1. amorphous In-Ga-Zn oxide (In:Ga:Zn = 1:1:2), hydroxyl's O at interstitial H (charge +1): r²SCAN with half a core hole (remark: such values missed their lab check; a learned potential made the glass; some sites include a lasting rearrangement of the glass) mean O K-edge absorption onset over 34 sites (cross-section threshold 0.25 Mb, 1 eV broadening, calibrated to the measured ZnO peak) 533.63 eV, lowest site-resolved O K-edge NEXAFS onset (34 sites, threshold of 0.25 Mb, spectra broadened by 1 eV and calibrated to the experimental peak of ZnO) 532.51 eV, highest O K-edge XAS onset energy among 34 sites (at a cross section of 0.25 Mb, broadened by 1 eV, aligned to the experimental ZnO peak) 534.55 eV, standard deviation (1σ) of the O K-edge absorption onset over 34 sites 0.50 eV, ⟨E$_{onset}$⟩ of O K-edge XAS over the 4 sites bound to 1 Ga and 1 Zn (σ = 0.25 Mb, 1 eV smearing, energy scale set by the measured ZnO peak) 534.21 eV, ⟨E$_{onset}$⟩ of O K-edge XAS over the 7 sites bound to 2 In and 1 Zn (σ = 0.25 Mb, 1 eV smearing, energy scale set by the measured ZnO peak) 533.35 eV
2. amorphous In-Zn mixed oxide with a molar In-to-Zn ratio of 1:2, O atom (neighbours Zn at 2.03 Å (which has 4 O), Zn at 2.06 Å (4 O), Zn at 2.11 Å (5 O), In at 2.38 Å (6 O)), defect-free, melt-quenched sample 1, broadened by 1 eV, energy scale aligned to the experimental peak of ZnO: LAK with a full core hole on r²SCAN geometries (remark: such values missed their lab check; a learned potential made the glass) O K-edge absorption threshold (taken at a cross-section of 0.25 Mb) 531.40 eV, spectral centroid E$_{c}$ of the oxygen K-edge absorption in the range 528 to 548 eV 537.80 eV, energy of the 1st of 3 peaks in the oxygen K-edge X-ray absorption spectrum 534.0 eV, O K-edge photoabsorption peak location (no. 2 of 3) 536.9 eV, energy position of peak 3 of 3 in the O K-edge absorption spectrum 544.7 eV
3. amorphous In-Zn mixed oxide with a molar In-to-Zn ratio of 1:3, O atom (of a hydroxyl; neighbours Zn at 2.01 Å (which has 4 O), In at 2.10 Å (5 O), In at 2.54 Å (6 O); H at 0.997 Å; 1.0 Å from the defect) at interstitial H (charge +1; as a hydroxyl; nearest metals Zn at 2.3 Å, Zn at 2.5 Å, In at 2.8 Å, In at 2.8 Å and In at 3.0 Å), 1 eV broadening applied, energy calibrant: measured ZnO peak: r²SCAN with a full core hole (remark: such values missed their lab check; a learned potential made the glass; includes a lasting rearrangement of the glass) O K-edge absorption threshold (taken at a cross-section of 0.25 Mb) 533.17 eV, spectral centroid E$_{c}$ of the oxygen K-edge absorption in the range 528 to 548 eV 539.47 eV, energy of the 1st of 2 peaks in the oxygen K-edge X-ray absorption spectrum 537.7 eV, O K-edge photoabsorption peak location (no. 2 of 2) 541.7 eV
4. amorphous Ga-Zn mixed oxide with a molar Ga-to-Zn ratio of 1:1, O atom (neighbours Ga at 1.88 Å (which has 4 O), Ga at 1.92 Å (4 O), Ga at 1.98 Å (4 O); 1.92 Å from the defect) at an O vacancy (charge +2; the missing O was bonded to 2 Ga and 2 Zn; nearest metals Ga at 1.8 Å, Ga at 2.4 Å, Zn at 2.5 Å, Zn at 2.8 Å and Zn at 2.8 Å), 1 eV broadening applied, energy calibrant: measured ZnO peak: r²SCAN with a full core hole (remark: such values missed their lab check; a learned potential made the glass; includes a lasting rearrangement of the glass) O K-edge absorption threshold (taken at a cross-section of 0.25 Mb) 532.58 eV, spectral centroid E$_{c}$ of the oxygen K-edge absorption in the range 528 to 548 eV 538.47 eV, energy of the 1st of 3 peaks in the oxygen K-edge X-ray absorption spectrum 533.8 eV, O K-edge photoabsorption peak location (no. 2 of 3) 535.3 eV, energy position of peak 3 of 3 in the O K-edge absorption spectrum 541.1 eV
5. amorphous In-Ga-Zn oxide (In:Ga:Zn = 3:1:2), O atom (neighbours Ga at 1.92 Å (which has 5 O), Zn at 2.07 Å (4 O), In at 2.14 Å (5 O), Zn at 2.22 Å (5 O)), defect-free, quenched sample 6, 1 eV broadening, energy scale calibrated to ZnO's measured peak: LAK with a full core hole on r²SCAN geometries (remark: such values missed their lab check; a learned potential made the glass) O K-edge absorption threshold (taken at a cross-section of 0.25 Mb) 531.91 eV, spectral centroid E$_{c}$ of the oxygen K-edge absorption in the range 528 to 548 eV 538.15 eV, energy of the 1st of 3 peaks in the oxygen K-edge X-ray absorption spectrum 535.0 eV, O K-edge photoabsorption peak location (no. 2 of 3) 539.9 eV, energy position of peak 3 of 3 in the O K-edge absorption spectrum 546.2 eV
6. amorphous Ga-Zn mixed oxide with a molar Ga-to-Zn ratio of 5:1, O atom (neighbours Ga at 1.88 Å (which has 4 O), Ga at 1.88 Å (5 O), Ga at 2.05 Å (6 O)), quenched structure 2 without defects, reorganized into a lower-energy form, spectrum broadened by 1 eV, energy scale aligned using the measured ZnO peak: LAK with a full core hole on r²SCAN geometries (remark: such values missed their lab check; a learned potential made the glass) O K-edge absorption threshold (taken at a cross-section of 0.25 Mb) 532.55 eV, spectral centroid E$_{c}$ of the oxygen K-edge absorption in the range 528 to 548 eV 538.65 eV, energy of the 1st of 3 peaks in the oxygen K-edge X-ray absorption spectrum 536.3 eV, O K-edge photoabsorption peak location (no. 2 of 3) 538.1 eV, energy position of peak 3 of 3 in the O K-edge absorption spectrum 545.1 eV
7. a-InGaZnO (In:Ga:Zn = 3:2:1), O atom (neighbours Ga at 1.89 Å (which has 4 O), In at 2.06 Å (5 O), In at 2.16 Å (6 O)), defect-free, melt-quenched sample 8, broadened by 1 eV, energy scale aligned to the experimental peak of ZnO: r²SCAN with half a core hole (remark: such values missed their lab check; a learned potential made the glass) O K-edge absorption threshold (taken at a cross-section of 0.25 Mb) 531.68 eV, spectral centroid E$_{c}$ of the oxygen K-edge absorption in the range 528 to 548 eV 538.51 eV, energy of the 1st of 2 peaks in the oxygen K-edge X-ray absorption spectrum 534.2 eV, O K-edge photoabsorption peak location (no. 2 of 2) 538.2 eV
8. low-density a-InGaZnO$_{4}$ (ρ = 4.75 g/cm³), O atom (neighbours Ga at 1.83 Å (which has 3 O), In at 2.03 Å (5 O), Zn at 2.10 Å (4 O); 3.14 Å from the defect) at an O vacancy (charge 0; the missing O was bonded to 1 In, 1 Ga and 1 Zn; nearest metals In at 1.6 Å, Ga at 1.7 Å, Zn at 1.8 Å, In at 3.7 Å and Zn at 4.0 Å), 1 eV broadening applied, energy calibrant: measured ZnO peak: r²SCAN with a full core hole (remark: such values missed their lab check; a learned potential made the glass) O K-edge absorption threshold (taken at a cross-section of 0.25 Mb) 530.68 eV, spectral centroid E$_{c}$ of the oxygen K-edge absorption in the range 528 to 548 eV 538.42 eV, energy of the 1st of 3 peaks in the oxygen K-edge X-ray absorption spectrum 531.5 eV, O K-edge photoabsorption peak location (no. 2 of 3) 536.7 eV, energy position of peak 3 of 3 in the O K-edge absorption spectrum 539.4 eV
9. amorphous In-Zn oxide (In:Zn = 1:5), O atom (neighbours Zn at 2.07 Å (which has 3 O), Zn at 2.11 Å (5 O), Zn at 2.11 Å (4 O), Zn at 2.14 Å (4 O), In at 2.24 Å (6 O); 2.58 Å from the defect) at an O vacancy (charge 0; the missing O was bonded to 4 Zn; nearest metals Zn at 1.7 Å, Zn at 1.7 Å, Zn at 1.8 Å, Zn at 2.4 Å and Zn at 3.2 Å), 1 eV broadening, energy scale calibrated to ZnO's measured peak: r²SCAN with half a core hole (remark: such values missed their lab check; a learned potential made the glass) O K-edge absorption threshold (taken at a cross-section of 0.25 Mb) 531.72 eV, spectral centroid E$_{c}$ of the oxygen K-edge absorption in the range 528 to 548 eV 538.42 eV, energy of the 1st of 2 peaks in the oxygen K-edge X-ray absorption spectrum 533.9 eV, O K-edge photoabsorption peak location (no. 2 of 2) 537.4 eV
10. amorphous In-Ga-Zn oxide (In:Ga:Zn = 1:4:1), O atom (of a hydroxyl; neighbours Ga at 1.85 Å (which has 4 O), In at 2.22 Å (6 O); H at 0.969 Å; 0.97 Å from the defect) at interstitial H (charge +1; as a hydroxyl; nearest metals Ga at 2.5 Å, In at 2.7 Å, Ga at 2.8 Å, In at 3.1 Å and Ga at 3.2 Å), 1 eV broadening, energy scale calibrated to ZnO's measured peak: r²SCAN with half a core hole (remark: such values missed their lab check; a learned potential made the glass) O K-edge absorption threshold (taken at a cross-section of 0.25 Mb) 534.15 eV, spectral centroid E$_{c}$ of the oxygen K-edge absorption in the range 528 to 548 eV 540.24 eV, position of the only O K-edge absorption peak 539.3 eV
11. amorphous In-Zn mixed oxide with a molar In-to-Zn ratio of 2:1, O atom (of a hydroxyl; neighbours In at 2.16 Å (which has 6 O), In at 2.17 Å (5 O), In at 2.33 Å (5 O); H at 0.990 Å; 0.99 Å from the defect) at interstitial H (charge +1; as a hydroxyl; nearest metals In at 2.6 Å, In at 2.6 Å, In at 2.7 Å, Zn at 2.8 Å and Zn at 2.9 Å), 1 eV broadening applied, energy calibrant: measured ZnO peak: r²SCAN with half a core hole (remark: such values missed their lab check; a learned potential made the glass) O K-edge absorption threshold (taken at a cross-section of 0.25 Mb) 533.68 eV, spectral centroid E$_{c}$ of the oxygen K-edge absorption in the range 528 to 548 eV 539.95 eV, energy of the 1st of 2 peaks in the oxygen K-edge X-ray absorption spectrum 535.1 eV, O K-edge photoabsorption peak location (no. 2 of 2) 539.7 eV
12. amorphous In-Ga oxide (In:Ga = 1:5), O atom (neighbours Ga at 1.98 Å (which has 5 O), Ga at 1.99 Å (5 O), In at 2.08 Å (4 O)), defect-free, quenched sample 7, 1 eV broadening, energy scale calibrated to ZnO's measured peak: LAK with a full core hole on r²SCAN geometries (remark: such values missed their lab check; a learned potential made the glass) O K-edge absorption threshold (taken at a cross-section of 0.25 Mb) 530.79 eV, spectral centroid E$_{c}$ of the oxygen K-edge absorption in the range 528 to 548 eV 538.71 eV, energy of the 1st of 4 peaks in the oxygen K-edge X-ray absorption spectrum 531.0 eV, O K-edge photoabsorption peak location (no. 2 of 4) 534.4 eV, energy position of peak 3 of 4 in the O K-edge absorption spectrum 538.3 eV, location of the 4th of 4 maxima in the O K-edge absorption cross-section 540.8 eV
13. a-InGaZnO (In:Ga:Zn = 1:3:6), O atom (neighbours Ga at 1.92 Å (which has 5 O), Zn at 1.97 Å (5 O), Zn at 1.98 Å (4 O), Zn at 2.08 Å (4 O)), defect-free, melt-quenched sample 5, broadened by 1 eV, energy scale aligned to the experimental peak of ZnO: LAK with a full core hole on r²SCAN geometries (remark: such values missed their lab check; a learned potential made the glass) O K-edge absorption threshold (taken at a cross-section of 0.25 Mb) 532.37 eV, spectral centroid E$_{c}$ of the oxygen K-edge absorption in the range 528 to 548 eV 538.69 eV, energy of the 1st of 3 peaks in the oxygen K-edge X-ray absorption spectrum 534.3 eV, O K-edge photoabsorption peak location (no. 2 of 3) 538.2 eV, energy position of peak 3 of 3 in the O K-edge absorption spectrum 540.4 eV
14. amorphous Ga-Zn mixed oxide with a molar Ga-to-Zn ratio of 2:1, O atom (neighbours Ga at 1.80 Å (which has 4 O), Ga at 1.87 Å (4 O), Ga at 2.07 Å (5 O)), quenched structure 5 without defects, reorganized into a lower-energy form, spectrum broadened by 1 eV, energy scale aligned using the measured ZnO peak: LAK with a full core hole on r²SCAN geometries (remark: such values missed their lab check; a learned potential made the glass) O K-edge absorption threshold (taken at a cross-section of 0.25 Mb) 532.27 eV, spectral centroid E$_{c}$ of the oxygen K-edge absorption in the range 528 to 548 eV 538.71 eV, energy of the 1st of 3 peaks in the oxygen K-edge X-ray absorption spectrum 534.0 eV, O K-edge photoabsorption peak location (no. 2 of 3) 536.1 eV, energy position of peak 3 of 3 in the O K-edge absorption spectrum 538.9 eV
15. a-InGaZnO (In:Ga:Zn = 2:1:3), O atom (neighbours Zn at 1.91 Å (which has 4 O), Zn at 1.93 Å (4 O), Zn at 1.96 Å (4 O); 3.11 Å from the defect) at an O vacancy (charge +2; the missing O was bonded to 2 In and 2 Zn; nearest metals Zn at 1.8 Å, In at 2.6 Å, Zn at 2.6 Å, In at 2.7 Å and In at 3.4 Å), 1 eV broadening applied, energy calibrant: measured ZnO peak: r²SCAN with a full core hole (remark: such values missed their lab check; a learned potential made the glass; includes a lasting rearrangement of the glass) O K-edge absorption threshold (taken at a cross-section of 0.25 Mb) 531.46 eV, spectral centroid E$_{c}$ of the oxygen K-edge absorption in the range 528 to 548 eV 538.51 eV, energy of the 1st of 3 peaks in the oxygen K-edge X-ray absorption spectrum 533.3 eV, O K-edge photoabsorption peak location (no. 2 of 3) 536.0 eV, energy position of peak 3 of 3 in the O K-edge absorption spectrum 543.0 eV
16. a-InGaZnO (In:Ga:Zn = 2:3:1), random O atom, pristine structure: LAK with a full core hole on r²SCAN geometries (remark: such values missed their lab check; a learned potential made the glass) mean O K-edge absorption onset over the 3 sites bonded to 1 In, 1 Ga and 1 Zn (cross-section threshold 0.25 Mb, 1 eV broadening, calibrated to the measured ZnO peak) 532.14 eV, mean O K-edge centroid energy for 64 sites (528–548 eV window, 1 eV broadening, calibrated against the experimental ZnO peak) 538.54 eV, centre of gravity of the oxygen K-edge X-ray absorption from 528 to 548 eV, with 1 eV broadening and the energy scale set by the measured ZnO peak, smallest of 64 site values 538.10 eV, O K-edge absorption centroid (528–548 eV, 1 eV broadening, calibrated to the measured ZnO peak, maximum over 64 sites) 539.07 eV, dispersion (1 s.d.) of oxygen K-edge X-ray absorption centroids across 64 sites 0.21 eV, O K-edge XAS centroid (528–548 eV, 1 eV broadening, calibrated to the measured ZnO peak), averaged over the 7 sites bonded to 2 Ga and 1 Zn 538.66 eV
17. a-InGaZnO (In:Ga:Zn = 1:2:1), O atom (neighbours Ga at 1.92 Å (which has 5 O), Zn at 1.96 Å (4 O), Zn at 2.08 Å (4 O), In at 2.11 Å (6 O)), quenched structure 8 without defects, reorganized into a lower-energy form, spectrum broadened by 1 eV, energy scale aligned using the measured ZnO peak: r²SCAN with half a core hole (remark: such values missed their lab check; a learned potential made the glass) O K-edge absorption threshold (taken at a cross-section of 0.25 Mb) 532.36 eV, spectral centroid E$_{c}$ of the oxygen K-edge absorption in the range 528 to 548 eV 539.28 eV, energy of the 1st of 3 peaks in the oxygen K-edge X-ray absorption spectrum 534.6 eV, O K-edge photoabsorption peak location (no. 2 of 3) 541.5 eV, energy position of peak 3 of 3 in the O K-edge absorption spectrum 546.3 eV
18. a-InGaZnO (In:Ga:Zn = 2:1:1), O atom (neighbours Ga at 1.88 Å (which has 4 O), In at 2.12 Å (5 O), In at 2.24 Å (6 O), In at 2.65 Å (6 O)), defect-free, melt-quenched sample 6, broadened by 1 eV, energy scale aligned to the experimental peak of ZnO: r²SCAN with a full core hole (remark: such values missed their lab check; a learned potential made the glass) O K-edge absorption threshold (taken at a cross-section of 0.25 Mb) 531.65 eV, spectral centroid E$_{c}$ of the oxygen K-edge absorption in the range 528 to 548 eV 538.39 eV, energy of the 1st of 4 peaks in the oxygen K-edge X-ray absorption spectrum 534.3 eV, O K-edge photoabsorption peak location (no. 2 of 4) 538.1 eV, energy position of peak 3 of 4 in the O K-edge absorption spectrum 543.5 eV, location of the 4th of 4 maxima in the O K-edge absorption cross-section 546.7 eV
19. amorphous Ga-Zn oxide (Ga:Zn = 1:2), O atom (neighbours Zn at 1.94 Å (which has 4 O), Zn at 1.96 Å (4 O), Zn at 2.12 Å (4 O), Zn at 2.12 Å (4 O)), defect-free, quenched sample 1, 1 eV broadening, energy scale calibrated to ZnO's measured peak: LAK with a full core hole on r²SCAN geometries (remark: such values missed their lab check; a learned potential made the glass) O K-edge absorption threshold (taken at a cross-section of 0.25 Mb) 531.65 eV, spectral centroid E$_{c}$ of the oxygen K-edge absorption in the range 528 to 548 eV 538.25 eV, energy of the 1st of 2 peaks in the oxygen K-edge X-ray absorption spectrum 533.8 eV, O K-edge photoabsorption peak location (no. 2 of 2) 544.9 eV
20. amorphous In-Zn oxide (In:Zn = 5:1), O atom (neighbours In at 2.17 Å (which has 6 O), In at 2.19 Å (5 O), In at 2.25 Å (5 O), In at 2.41 Å (6 O); 1.79 Å from the defect) at an O vacancy (charge +2; the missing O was bonded to 4 In; nearest metals In at 2.1 Å, In at 2.2 Å, In at 2.3 Å, In at 2.3 Å and In at 3.4 Å), 1 eV broadening, energy scale calibrated to ZnO's measured peak: r²SCAN with half a core hole (remark: such values missed their lab check; a learned potential made the glass; includes a lasting rearrangement of the glass) O K-edge absorption threshold (taken at a cross-section of 0.25 Mb) 531.13 eV, spectral centroid E$_{c}$ of the oxygen K-edge absorption in the range 528 to 548 eV 537.69 eV, energy of the 1st of 3 peaks in the oxygen K-edge X-ray absorption spectrum 533.2 eV, O K-edge photoabsorption peak location (no. 2 of 3) 536.9 eV, energy position of peak 3 of 3 in the O K-edge absorption spectrum 545.8 eV
21. a-InGaZnO (In:Ga:Zn = 2:1:2), O atom (neighbours Ga at 1.86 Å (which has 4 O), Zn at 2.00 Å (4 O), In at 2.19 Å (5 O), In at 2.57 Å (4 O); 2.23 Å from the defect) at an O vacancy (charge 0; the missing O was bonded to 2 In and 1 Ga; nearest metals In at 1.5 Å, In at 2.0 Å, Ga at 2.1 Å, Ga at 3.2 Å and Zn at 3.4 Å), 1 eV broadening applied, energy calibrant: measured ZnO peak: r²SCAN with a full core hole (remark: such values missed their lab check; a learned potential made the glass) O K-edge absorption threshold (taken at a cross-section of 0.25 Mb) 531.82 eV, spectral centroid E$_{c}$ of the oxygen K-edge absorption in the range 528 to 548 eV 538.46 eV, energy of the 1st of 4 peaks in the oxygen K-edge X-ray absorption spectrum 533.3 eV, O K-edge photoabsorption peak location (no. 2 of 4) 535.9 eV, energy position of peak 3 of 4 in the O K-edge absorption spectrum 541.8 eV, location of the 4th of 4 maxima in the O K-edge absorption cross-section 544.6 eV
22. amorphous Ga-Zn mixed oxide with a molar Ga-to-Zn ratio of 1:5, O atom (neighbours Zn at 1.95 Å (which has 5 O), Zn at 1.98 Å (4 O), Zn at 1.99 Å (4 O), Zn at 2.02 Å (4 O)), defect-free, melt-quenched sample 3, broadened by 1 eV, energy scale aligned to the experimental peak of ZnO: r²SCAN with a full core hole (remark: such values missed their lab check; a learned potential made the glass) O K-edge absorption threshold (taken at a cross-section of 0.25 Mb) 531.83 eV, spectral centroid E$_{c}$ of the oxygen K-edge absorption in the range 528 to 548 eV 538.94 eV, energy of the 1st of 3 peaks in the oxygen K-edge X-ray absorption spectrum 534.7 eV, O K-edge photoabsorption peak location (no. 2 of 3) 539.6 eV, energy position of peak 3 of 3 in the O K-edge absorption spectrum 547.0 eV
23. a-InGaZnO (In:Ga:Zn = 1:1:4), O atom (neighbours Ga at 1.87 Å (which has 4 O), Zn at 2.00 Å (4 O), Zn at 2.07 Å (4 O), Zn at 2.15 Å (4 O); 3.15 Å from the defect) at an O vacancy (charge +2; the missing O was bonded to 1 In, 1 Ga and 2 Zn; nearest metals Zn at 2.6 Å, In at 2.6 Å, Ga at 2.7 Å, Zn at 2.8 Å and Ga at 3.2 Å), 1 eV broadening applied, energy calibrant: measured ZnO peak: LAK with a full core hole on r²SCAN geometries (remark: such values missed their lab check; a learned potential made the glass) O K-edge absorption threshold (taken at a cross-section of 0.25 Mb) 532.19 eV, spectral centroid E$_{c}$ of the oxygen K-edge absorption in the range 528 to 548 eV 538.30 eV, energy of the 1st of 3 peaks in the oxygen K-edge X-ray absorption spectrum 533.6 eV, O K-edge photoabsorption peak location (no. 2 of 3) 536.5 eV, energy position of peak 3 of 3 in the O K-edge absorption spectrum 544.3 eV
24. amorphous In-Ga mixed oxide with a molar In-to-Ga ratio of 1:1, O atom (neighbours Ga at 1.86 Å (which has 5 O), In at 2.07 Å (4 O), In at 2.16 Å (5 O); 2.78 Å from the defect) at an O vacancy (charge 0; the missing O was bonded to 3 In and 1 Ga; nearest metals Ga at 1.6 Å, In at 2.1 Å, In at 2.3 Å, In at 2.6 Å and In at 3.2 Å), 1 eV broadening applied, energy calibrant: measured ZnO peak: r²SCAN with a full core hole (remark: such values missed their lab check; a learned potential made the glass) O K-edge absorption threshold (taken at a cross-section of 0.25 Mb) 531.53 eV, spectral centroid E$_{c}$ of the oxygen K-edge absorption in the range 528 to 548 eV 538.45 eV, energy of the 1st of 2 peaks in the oxygen K-edge X-ray absorption spectrum 533.9 eV, O K-edge photoabsorption peak location (no. 2 of 2) 538.5 eV
25. amorphous In-Ga-Zn oxide (In:Ga:Zn = 5:1:6), O atom (neighbours Zn at 2.19 Å (which has 6 O), In at 2.19 Å (6 O), In at 2.22 Å (6 O), In at 2.27 Å (6 O)), defect-free, quenched sample 7, 1 eV broadening, energy scale calibrated to ZnO's measured peak: LAK with a full core hole on r²SCAN geometries (remark: such values missed their lab check; a learned potential made the glass) O K-edge absorption threshold (taken at a cross-section of 0.25 Mb) 531.47 eV, spectral centroid E$_{c}$ of the oxygen K-edge absorption in the range 528 to 548 eV 538.04 eV, energy of the 1st of 2 peaks in the oxygen K-edge X-ray absorption spectrum 533.2 eV, O K-edge photoabsorption peak location (no. 2 of 2) 538.3 eV
26. amorphous In-Ga mixed oxide with a molar In-to-Ga ratio of 1:2, O atom (neighbours Ga at 1.84 Å (which has 4 O), Ga at 1.90 Å (4 O), In at 2.11 Å (5 O); 2.45 Å from the defect) at an O vacancy (charge +2; the missing O was bonded to 2 In and 2 Ga; nearest metals Ga at 2.3 Å, In at 2.4 Å, Ga at 2.4 Å, In at 2.4 Å and Ga at 3.3 Å), 1 eV broadening applied, energy calibrant: measured ZnO peak: r²SCAN with a full core hole (remark: such values missed their lab check; a learned potential made the glass) O K-edge absorption threshold (taken at a cross-section of 0.25 Mb) 532.28 eV, spectral centroid E$_{c}$ of the oxygen K-edge absorption in the range 528 to 548 eV 538.48 eV, energy of the 1st of 4 peaks in the oxygen K-edge X-ray absorption spectrum 533.8 eV, O K-edge photoabsorption peak location (no. 2 of 4) 535.2 eV, energy position of peak 3 of 4 in the O K-edge absorption spectrum 537.0 eV, location of the 4th of 4 maxima in the O K-edge absorption cross-section 545.9 eV
27. amorphous In-Ga-Zn oxide (In:Ga:Zn = 10:1:1), O atom (neighbours In at 2.07 Å (which has 6 O), In at 2.08 Å (6 O), In at 2.09 Å (6 O)), defect-free, quenched sample 6, 1 eV broadening, energy scale calibrated to ZnO's measured peak: LAK with a full core hole on r²SCAN geometries (remark: such values missed their lab check; a learned potential made the glass) O K-edge absorption threshold (taken at a cross-section of 0.25 Mb) 531.68 eV, spectral centroid E$_{c}$ of the oxygen K-edge absorption in the range 528 to 548 eV 538.09 eV, energy of the 1st of 2 peaks in the oxygen K-edge X-ray absorption spectrum 533.8 eV, O K-edge photoabsorption peak location (no. 2 of 2) 538.1 eV
28. a-InGaZnO (In:Ga:Zn = 4:2:3), O atom (neighbours Zn at 1.86 Å (which has 4 O), In at 2.04 Å (6 O), In at 2.05 Å (5 O)), defect-free, melt-quenched sample 6, broadened by 1 eV, energy scale aligned to the experimental peak of ZnO: r²SCAN with a full core hole (remark: such values missed their lab check; a learned potential made the glass) O K-edge absorption threshold (taken at a cross-section of 0.25 Mb) 531.73 eV, spectral centroid E$_{c}$ of the oxygen K-edge absorption in the range 528 to 548 eV 538.32 eV, energy of the 1st of 4 peaks in the oxygen K-edge X-ray absorption spectrum 533.9 eV, O K-edge photoabsorption peak location (no. 2 of 4) 536.0 eV, energy position of peak 3 of 4 in the O K-edge absorption spectrum 538.2 eV, location of the 4th of 4 maxima in the O K-edge absorption cross-section 542.0 eV
29. a-InGaZnO (In:Ga:Zn = 1:3:2), O atom (neighbours Ga at 1.82 Å (which has 4 O), Ga at 1.92 Å (4 O), Zn at 1.99 Å (4 O)), defect-free, melt-quenched sample 5, broadened by 1 eV, energy scale aligned to the experimental peak of ZnO: r²SCAN with half a core hole (remark: such values missed their lab check; a learned potential made the glass) O K-edge absorption threshold (taken at a cross-section of 0.25 Mb) 532.49 eV, spectral centroid E$_{c}$ of the oxygen K-edge absorption in the range 528 to 548 eV 539.27 eV, energy of the 1st of 3 peaks in the oxygen K-edge X-ray absorption spectrum 534.5 eV, O K-edge photoabsorption peak location (no. 2 of 3) 538.0 eV, energy position of peak 3 of 3 in the O K-edge absorption spectrum 541.3 eV
30. a-InGaZnO (In:Ga:Zn = 3:1:1), O atom (neighbours Ga at 1.93 Å (which has 5 O), Zn at 2.08 Å (5 O), In at 2.18 Å (6 O), In at 2.34 Å (6 O)), defect-free, melt-quenched sample 7, broadened by 1 eV, energy scale aligned to the experimental peak of ZnO: LAK with a full core hole on r²SCAN geometries (remark: such values missed their lab check; a learned potential made the glass) O K-edge absorption threshold (taken at a cross-section of 0.25 Mb) 531.76 eV, spectral centroid E$_{c}$ of the oxygen K-edge absorption in the range 528 to 548 eV 538.74 eV, energy of the 1st of 5 peaks in the oxygen K-edge X-ray absorption spectrum 533.7 eV, O K-edge photoabsorption peak location (no. 2 of 5) 537.0 eV, energy position of peak 3 of 5 in the O K-edge absorption spectrum 539.3 eV, location of the 4th of 5 maxima in the O K-edge absorption cross-section 541.3 eV
31. a-InGaZnO (In:Ga:Zn = 2:2:1), hydroxyl's O at interstitial H (charge +1): LAK with a full core hole on r²SCAN geometries (remark: such values missed their lab check; a learned potential made the glass; some sites include a lasting rearrangement of the glass) ⟨E$_{onset}$⟩ of O K-edge XAS over the 3 sites bound to 2 In and 1 Ga (σ = 0.25 Mb, 1 eV smearing, energy scale set by the measured ZnO peak) 533.90 eV, ⟨E$_{onset}$⟩ of O K-edge XAS over the 4 sites bound to 2 In and 1 Zn (σ = 0.25 Mb, 1 eV smearing, energy scale set by the measured ZnO peak) 533.36 eV, mean O K-edge absorption onset over the 4 sites bonded to 3 In (cross-section threshold 0.25 Mb, 1 eV broadening, calibrated to the measured ZnO peak) 533.09 eV, ⟨E$_{onset}$⟩ of O K-edge XAS over the 5 sites bound to 1 In and 1 Ga (σ = 0.25 Mb, 1 eV smearing, energy scale set by the measured ZnO peak) 533.57 eV, mean O K-edge absorption onset over the 4 sites bonded to 1 In, 1 Ga and 1 Zn (cross-section threshold 0.25 Mb, 1 eV broadening, calibrated to the measured ZnO peak) 533.96 eV, ⟨E$_{onset}$⟩ of O K-edge XAS over the 3 sites bound to 1 In and 1 Zn (σ = 0.25 Mb, 1 eV smearing, energy scale set by the measured ZnO peak) 533.22 eV